Task: estimate the HSE06 result for BaSr2TeSeS (P1, #1) (2/2 superlattice) (remark: doubtful).
Answer: electron effective mass 0.40 m_0